Calculations on the first intermediate in the aqueous cleavage of the Si-Si bond of Si(SiH3)F2-SiH3 (a cluster model of silicon) by NH3 (3 further explicit waters, etchant at 1 mol/L, associative path; at this point: adduct) with ωB97M-V/SMD//B3LYP-D4 yield a Wiberg index of the scissile Si–Si bond to the leaving group of 0.85, a charge of the central Si in Knizia's intrinsic atomic orbital scheme of 1.20 e and an IAO charge on the leaving Si of 0.24 e.
Calculations on the first transition state in the aqueous cleavage of the Si-Si bond of SiH2(OH)-SiH2PH2 (a cluster model of phosphorus-doped silicon) by OH⁻ (3 further explicit waters, etchant at 1 mol/L, associative path; at this point: Si-O forms and 2 H transfers) with ωB97M-V/SMD//B3LYP-D4 yield a Wiberg index of the scissile Si–Si bond to the leaving group of 0.93, a charge of the central Si in Knizia's intrinsic atomic orbital scheme of 0.88 e, an IAO charge on the leaving Si of 0.33 e and a Wiberg bond order of the Si–O bond being formed of 0.18.
With ωB97M-V/SMD//B3LYP-D4, we obtain for the first transition state in the aqueous cleavage of the Si-Si bond of Si(OH)3-SiH3 (a cluster model of silicon) by water (2 further explicit waters, in pure water, associative path; at this point: Si-O forms and 2 H transfers) a Wiberg index of the scissile Si–Si bond to the leaving group of 0.85, a charge of the central Si in Knizia's intrinsic atomic orbital scheme of 1.54 e, an IAO charge on the leaving Si of 0.23 e and a Wiberg bond order of the Si–O bond being formed of 0.52.
With ωB97M-V/SMD//B3LYP-D4, we obtain for the intermediate in the aqueous oxidation of the Si-Si bond of SiH(SiH3)2-SiH3 (a cluster model of silicon) by HO2⁻ (3 further explicit waters, etchant at 1 mol/L, multistep oxidation; at this point: with the bond whole) a Wiberg index of the scissile Si–Si bond to the leaving group of 0.91, a charge of the central Si in Knizia's intrinsic atomic orbital scheme of -0.04 e and an IAO charge on the leaving Si of 0.54 e.
Calculations on the first transition state in the aqueous cleavage of the Si-Si bond of Si(OH)-Si under the dimer of a nine-atom cage cut from Si(100) and capped with H (a cluster model of silicon) by HF (3 further explicit waters, etchant at 1 mol/L, associative path; at this point: Si-F forms and 2 H transfers) with ωB97M-V/SMD//B3LYP-D4 yield a Wiberg index of the scissile Si–Si bond to the leaving group of 0.83, a charge of the central Si in Knizia's intrinsic atomic orbital scheme of 0.72 e, an IAO charge on the leaving Si of 0.09 e and a Wiberg bond order of the Si–F bond being formed of 0.26.
Calculations on the first transition state in the aqueous cleavage of the Si-Si bond of Si(BH3⁻)(SiH3)(OH)-SiH3 (a cluster model of silicon with boron) by HF2⁻ (3 further explicit waters, etchant at 1 mol/L, direct path with no adduct; at this point: Si-F forms and Si-Si breaks) with ωB97M-V/SMD//B3LYP-D4 (remark: continuum solvation is poor at so high a charge) yield a Wiberg index of the scissile Si–Si bond to the leaving group of 0.24, a charge of the central Si in Knizia's intrinsic atomic orbital scheme of 1.11 e, an IAO charge on the leaving Si of -0.23 e and a Wiberg bond order of the Si–F bond being formed of 0.47.
With ωB97M-V/SMD//B3LYP-D4, we obtain for the first transition state in the aqueous cleavage of the Si-Si bond of Si(SiH3)F2-SiH3 (a cluster model of silicon) by OH⁻ (3 further explicit waters, etchant at 1 mol/L, associative path; at this point: Si-O forms and 2 H transfers) a Wiberg index of the scissile Si–Si bond to the leaving group of 0.94, a charge of the central Si in Knizia's intrinsic atomic orbital scheme of 1.15 e, an IAO charge on the leaving Si of 0.35 e and a Wiberg bond order of the Si–O bond being formed of 0.12.
Calculations on the first intermediate in the aqueous cleavage of the Si-Si bond of Si(SiH3)(OH)F-SiH3 (a cluster model of silicon) by F⁻ (3 further explicit waters, etchant at 1 mol/L, associative path; at this point: adduct) with ωB97M-V/SMD//B3LYP-D4 yield a Wiberg index of the scissile Si–Si bond to the leaving group of 0.91, a charge of the central Si in Knizia's intrinsic atomic orbital scheme of 1.18 e and an IAO charge on the leaving Si of 0.28 e.
Calculations on the second transition state in the aqueous oxidation of the Si-Si bond of SiH2(OH)-SiH2SiH3 (a cluster model of silicon) by HO2⁻ (3 further explicit waters, etchant at 1 mol/L, multistep oxidation; at this point: Si-O forms, Si-Si breaks, O-O breaks and H transfer) with ωB97M-V/SMD//B3LYP-D4 yield a Wiberg index of the scissile Si–Si bond to the leaving group of 0.66, a charge of the central Si in Knizia's intrinsic atomic orbital scheme of 1.05 e and an IAO charge on the leaving Si of 0.08 e.
With ωB97M-V/SMD//B3LYP-D4, we obtain for the first transition state in the aqueous cleavage of the Si-Si bond of SiH2(OH)-SiF3 (a cluster model of silicon) by HF (3 further explicit waters, etchant at 1 mol/L, associative path; at this point: Si-F forms and 2 H transfers) a Wiberg index of the scissile Si–Si bond to the leaving group of 0.86, a charge of the central Si in Knizia's intrinsic atomic orbital scheme of 0.86 e, an IAO charge on the leaving Si of 1.58 e and a Wiberg bond order of the Si–F bond being formed of 0.30.
Calculations on the intermediate in the aqueous oxidation of the Si-Si bond of SiH2-SiH2 in the ring SiH2(SiH2)3 (a cluster model of amorphous silicon) by peracetic acid (3 further explicit waters, etchant at 1 mol/L, multistep oxidation; at this point: with the bond whole) with ωB97M-V/SMD//B3LYP-D4 yield a Wiberg index of the scissile Si–Si bond to the leaving group of 0.90, a charge of the central Si in Knizia's intrinsic atomic orbital scheme of 0.14 e and an IAO charge on the leaving Si of 0.48 e.
Calculations on the second transition state in the aqueous oxidation of the Si-Si bond of SiH2(OH)-Si(SiH3)(GeH3)2 (a cluster model of SiGe) by peracetic acid (3 further explicit waters, etchant at 1 mol/L, multistep oxidation; at this point: Si-O forms, Si-Si breaks and O-O breaks) with ωB97M-V/SMD//B3LYP-D4 yield a Wiberg index of the scissile Si–Si bond to the leaving group of 0.75, a charge of the central Si in Knizia's intrinsic atomic orbital scheme of 1.02 e and an IAO charge on the leaving Si of -0.13 e.
With ωB97M-V/SMD//B3LYP-D4, we obtain for the second transition state in the aqueous oxidation of the Si-Si bond of SiH2(SiH3)-SiH3 (a cluster model of silicon) by H2O2 with F⁻ (3 further explicit waters, etchant at 1 mol/L, its parts already together, multistep oxidation; at this point: Si-O forms, Si-Si breaks, O-O breaks and 4 H transfers) a Wiberg index of the scissile Si–Si bond to the leaving group of 0.69, a charge of the central Si in Knizia's intrinsic atomic orbital scheme of 0.16 e, an IAO charge on the leaving Si of 0.66 e and a Wiberg bond order of the Si–O bond being formed of 0.18.
Calculations on the second transition state in the aqueous oxidation of the Si-Si bond of Si(SiH3)2(OH)-SiH3 (a cluster model of silicon) by H2O2 (6 further explicit waters, etchant at 1 mol/L, multistep oxidation; at this point: Si-O forms, Si-Si breaks, O-O breaks and 2 H transfers) with ωB97M-V/SMD//B3LYP-D4 yield a Wiberg index of the scissile Si–Si bond to the leaving group of 0.68, a charge of the central Si in Knizia's intrinsic atomic orbital scheme of 0.75 e and an IAO charge on the leaving Si of 0.26 e.
Calculations on the first intermediate in the aqueous cleavage of the Si-Si bond of SiF3-SiH3 (a cluster model of silicon) by F⁻ (3 further explicit waters, etchant at 1 mol/L, associative path; at this point: adduct) with ωB97M-V/SMD//B3LYP-D4 yield a Wiberg index of the scissile Si–Si bond to the leaving group of 0.89, a charge of the central Si in Knizia's intrinsic atomic orbital scheme of 1.69 e and an IAO charge on the leaving Si of 0.27 e.
Calculations on the second transition state in the aqueous cleavage of the Si-Si bond of Si(SiH3)(OH)2-SiH3 (a cluster model of silicon) by HF with H3O⁺ (3 further explicit waters, etchant at 1 mol/L, its parts already together, associative path; at this point: Si-Si breaks and 2 H transfers) with ωB97M-V/SMD//B3LYP-D4 yield a Wiberg index of the scissile Si–Si bond to the leaving group of 0.09, a charge of the central Si in Knizia's intrinsic atomic orbital scheme of 1.53 e and an IAO charge on the leaving Si of -0.28 e.
Calculations on the intermediate in the aqueous oxidation of the Si-Si bond of SiF-Si under the dimer of a nine-atom cage cut from Si(100) and capped with H (a cluster model of silicon) by H2O2 (3 further explicit waters, etchant at 1 mol/L, multistep oxidation; at this point: adduct) with ωB97M-V/SMD//B3LYP-D4 yield a Wiberg index of the scissile Si–Si bond to the leaving group of 0.80, a charge of the central Si in Knizia's intrinsic atomic orbital scheme of 0.71 e, an IAO charge on the leaving Si of 0.12 e and a WBI(Si–O, new bond) of 0.60.
Calculations on water-solvated Si(GeH3)(SiH3)(OH)-SiH3 (before reaction begins at the bond denoted by the dash) with ωB97M-V/SMD//B3LYP-D4 yield a Wiberg index of the scissile Si–Si bond to the leaving group of 0.97, a charge of the central Si in Knizia's intrinsic atomic orbital scheme of 0.56 e, an IAO charge on the leaving Si of 0.39 e, a highest occupied orbital eigenvalue ε_H of -9.168 eV and a lowest unoccupied molecular orbital (LUMO) energy (state may be diffuse) of 0.744 eV.
With ωB97M-V/SMD//B3LYP-D4, we obtain for the first transition state in the aqueous cleavage of the Si-Si bond of SiHF2-SiH3 (a cluster model of silicon) by water (3 further explicit waters, in pure water, associative path; at this point: Si-O forms and 2 H transfers) a Wiberg index of the scissile Si–Si bond to the leaving group of 0.91, a charge of the central Si in Knizia's intrinsic atomic orbital scheme of 1.33 e, an IAO charge on the leaving Si of 0.28 e and a Wiberg bond order of the Si–O bond being formed of 0.50.
With ωB97M-V/SMD//B3LYP-D4, we obtain for the first transition state in the aqueous cleavage of the Si-Si bond of Si(SiH3)(SnH3)(OH)-SiH3 (a cluster model of SiGeSn) by OH⁻ (3 further explicit waters, etchant at 1 mol/L, associative path; at this point: Si-O forms and H transfer) a Wiberg index of the scissile Si–Si bond to the leaving group of 0.98, a charge of the central Si in Knizia's intrinsic atomic orbital scheme of 0.46 e, an IAO charge on the leaving Si of 0.40 e and a Wiberg bond order of the Si–O bond being formed of 0.08.
Calculations on the second transition state in the aqueous oxidation of the Si-Si bond of SiH(SiH3)(OH)-SiH3 (a cluster model of silicon) by HO2⁻ (3 further explicit waters, etchant at 1 mol/L, multistep oxidation; at this point: Si-O forms, Si-Si breaks, O-O breaks and H transfer) with ωB97M-V/SMD//B3LYP-D4 yield a Wiberg index of the scissile Si–Si bond to the leaving group of 0.66, a charge of the central Si in Knizia's intrinsic atomic orbital scheme of 0.94 e and an IAO charge on the leaving Si of 0.23 e.
With ωB97M-V/SMD//B3LYP-D4, we obtain for the first transition state in the aqueous cleavage of the Si-Si bond of Si(OSiH3)3-SiH3 (a cluster model of silicon under its native oxide) by HF (3 further explicit waters, etchant at 1 mol/L, associative path; at this point: Si-F forms and 2 H transfers) a Wiberg index of the scissile Si–Si bond to the leaving group of 0.89, a charge of the central Si in Knizia's intrinsic atomic orbital scheme of 1.50 e, an IAO charge on the leaving Si of 0.32 e and a Wiberg bond order of the Si–F bond being formed of 0.31.
With ωB97M-V/SMD//B3LYP-D4, we obtain for the intermediate in the aqueous cleavage of the Si-Si bond of Si(SiH3)(NH2)(OH)-SiH3 (a cluster model of silicon with nitrogen) by water (3 further explicit waters, in pure water, associative path; at this point: adduct) a Wiberg index of the scissile Si–Si bond to the leaving group of 0.93, a charge of the central Si in Knizia's intrinsic atomic orbital scheme of 1.03 e and an IAO charge on the leaving Si of 0.32 e.
Calculations on the first intermediate in the aqueous cleavage of the Si-Si bond of Si(SiH3)(OH)2-SiH3 (a cluster model of silicon) by NH3 (3 further explicit waters, etchant at 1 mol/L, associative path; at this point: adduct) with ωB97M-V/SMD//B3LYP-D4 yield a Wiberg index of the scissile Si–Si bond to the leaving group of 0.93, a charge of the central Si in Knizia's intrinsic atomic orbital scheme of 1.03 e, an IAO charge on the leaving Si of 0.32 e and a WBI(Si–N, new bond) of 0.30.
With ωB97M-V/SMD//B3LYP-D4, we obtain for the first transition state in the aqueous cleavage of the Si-Si bond of SiH3-SiH3 (a cluster model of silicon) by F⁻ (3 further explicit waters, etchant at 1 mol/L, associative path; at this point: Si-F forms) a Wiberg index of the scissile Si–Si bond to the leaving group of 0.99, a charge of the central Si in Knizia's intrinsic atomic orbital scheme of 0.50 e, an IAO charge on the leaving Si of 0.36 e and a Wiberg bond order of the Si–F bond being formed of 0.19.
Calculations on the transition state in the aqueous oxidation of the Si-Si bond of SiH2(SiH3)-SiH3 (a cluster model of silicon) by H2O2 with H3O⁺ (3 further explicit waters, etchant at 1 mol/L, its parts already together, one-step oxidation; at this point: 2 Si-O bonds form, Si-Si breaks, O-O breaks and 2 H transfers) with ωB97M-V/SMD//B3LYP-D4 (remark: probably too high, as this functional overestimates saddles with a long O-O bond) yield a Wiberg index of the scissile Si–Si bond to the leaving group of 0.72, a charge of the central Si in Knizia's intrinsic atomic orbital scheme of 0.24 e, an IAO charge on the leaving Si of 0.58 e and a Wiberg bond order of the Si–O bond being formed of 0.17.
With ωB97M-V/SMD//B3LYP-D4, we obtain for the first transition state in the aqueous cleavage of the Si-Si bond of Si(SiH3)(OH)2-SiH3 (a cluster model of silicon) by F⁻ with NH4⁺ (3 further explicit waters, etchant at 1 mol/L, its parts already together, associative path; at this point: Si-F forms) a Wiberg index of the scissile Si–Si bond to the leaving group of 0.93, a charge of the central Si in Knizia's intrinsic atomic orbital scheme of 1.08 e, an IAO charge on the leaving Si of 0.33 e and a Wiberg bond order of the Si–F bond being formed of 0.12.
With ωB97M-V/SMD//B3LYP-D4, we obtain for the first intermediate in the aqueous cleavage of the Si-Si bond of SiH2(OH)-SiH(SiH3)2 (a cluster model of silicon) by HF2⁻ (3 further explicit waters, etchant at 1 mol/L, associative path; at this point: adduct) a Wiberg index of the scissile Si–Si bond to the leaving group of 0.92, a charge of the central Si in Knizia's intrinsic atomic orbital scheme of 0.95 e, an IAO charge on the leaving Si of -0.05 e and a WBI(Si–F, new bond) of 0.41.
With ωB97M-V/SMD//B3LYP-D4, we obtain for the second transition state in the aqueous cleavage of the Si-Si bond of Si(SiH3)(SnH3)(OH)-SiH3 (a cluster model of SiGeSn) by water (3 further explicit waters, in pure water, direct path with no adduct; at this point: 2 H transfers) a Wiberg index of the scissile Si–Si bond to the leaving group of 0.07, a charge of the central Si in Knizia's intrinsic atomic orbital scheme of 0.93 e and an IAO charge on the leaving Si of -0.31 e.
Calculations on the first transition state in the aqueous cleavage of the Si-Si bond of Si(OH)-Si across the dimer of a nine-atom cage cut from Si(100) and capped with H (a cluster model of silicon) by OH⁻ (3 further explicit waters, etchant at 1 mol/L, direct path with no adduct; at this point: Si-O forms and Si-Si breaks) with ωB97M-V/SMD//B3LYP-D4 yield a Wiberg index of the scissile Si–Si bond to the leaving group of 0.88, a charge of the central Si in Knizia's intrinsic atomic orbital scheme of 0.63 e, an IAO charge on the leaving Si of -0.03 e and a Wiberg bond order of the Si–O bond being formed of 0.10.
Calculations on the first transition state in the aqueous cleavage of the Si-Si bond of SiH(SiH3)2-SiH3 (a cluster model of silicon) by H2F3⁻ (3 further explicit waters, etchant at 1 mol/L, associative path; at this point: Si-F forms and 3 H transfers) with ωB97M-V/SMD//B3LYP-D4 yield a Wiberg index of the scissile Si–Si bond to the leaving group of 0.97, a charge of the central Si in Knizia's intrinsic atomic orbital scheme of 0.31 e, an IAO charge on the leaving Si of 0.38 e and a Wiberg bond order of the Si–F bond being formed of 0.24.
Calculations on the first transition state in the aqueous cleavage of the Si-Si bond of Si(SiH3)(OH)2-SiH3 (a cluster model of silicon) by HF (3 further explicit waters, etchant at 1 mol/L, associative path; at this point: Si-F forms and 2 H transfers) with ωB97M-V/SMD//B3LYP-D4 yield a Wiberg index of the scissile Si–Si bond to the leaving group of 0.93, a charge of the central Si in Knizia's intrinsic atomic orbital scheme of 1.09 e, an IAO charge on the leaving Si of 0.33 e and a Wiberg bond order of the Si–F bond being formed of 0.20.